At the DFT (PBEsol) level, the α-quartz SiO2(0001) surface (10.9 Å thick film) shows a VBM depth below vacuum of 8.35 eV. In experiments on SiO2 (amorphous), the ionisation energy is 9.4 eV. At the DFT (PBE) level, the B2 HfCo(110) surface (space group Pm-3m) (6.7 Å thick film) shows a density of states within about 0.2 eV of the Fermi energy of 0.723 states/eV per atom and a maximum local spin moment of 0.001 μB. At the r2SCAN+rVV10 level, the D023 HfAl3(100) surface (space group I4/mmm) (4.0 Å thick film) shows a vacuum work function of 4.06 eV. According to PET-MAD-S 1.6 (machine-learned potential), TaNb2C3 (space group P-3m1) has an atomic volume of 11.3 Å3/atom. At the MACE-MPA-0+D3(BJ) (machine-learned potential) level, Sb2SeTe2 (space group Pm) shows a lowest zone-center optical phonon frequency (negative if imaginary) of 51.33 cm⁻¹. According to DFT (PBEsol), the NbS2(110) surface (space group P42/mnm) (8.5 Å thick film) has an avg. NN distance rNN of 2.355 angstrom, a z_max − z_min of the slab's atomic positions of 8.235 angstrom and a shortest interatomic distance d_min of 2.301 angstrom. According to DFT (LDA), a sheet of Bi2Sb2SeTe5 has a calculated bandgap of 0.62 eV. According to DFT (LDA), the wurtzite CdS(10-10) surface (space group P63mc) (14.3 Å thick film) has an E_vac − E_CBM of 4.95 eV. When CdS (P63mc) is measured, the electron affinity is 4.6 eV. According to DFT (r2SCAN), the SnSe2(110) surface (space group I-42d) (13.4 Å thick film) has an E_vac − E_CBM of 4.76 eV. Measurements on SnSe2 (P-3m1) find an electron affinity of 5.18 eV (n-type). At the DFT (PBEsol) level, ordered Ti0.5Zr0.5 (space group Pmmn) shows an atomic volume of 19.6 Å3/atom. According to DFT (PBEsol), substitutional phosphorus on the carbon site (next to 6 Hf) in Hf2Ta3C5 (space group C2/m) (1 in every 15 substituted) has a density of states within about 0.4 eV of the Fermi energy of 0.266 states/eV per atom. According to AM05, TlPbI3 (space group Cmcm) has a formation energy per atom of -0.92 eV per atom. According to DFT (r2SCAN), substitutional cadmium on the magnesium site in CaMg4Y (space group F-43m) (1 in every 16 substituted) has a substitution energy of -0.51 eV. At the rigid-ion Morse (force field) level, the ordered Sn0.5Ge0.5O2(100) surface (space group P-421m) (4.6 Å thick film) shows a surface energy per unit area of 1.91 J/m². At the AM05 level, substitutional indium on the hafnium site (site 1 of 2) in Hf2GeSiO8 (space group I-4) (1 in every 4 substituted) shows a net spin magnetization integrated over the cell of 1 μB and a maximum local spin moment of 0.084 μB. At the DFT (PBEsol) level, CsRbSnI6 (space group F-43m) (remark: doubtful) shows a Voigt–Reuss–Hill shear modulus of 3.02 GPa, a VRH Young's modulus of 8.34 GPa and a ν (Hill average) of 0.382.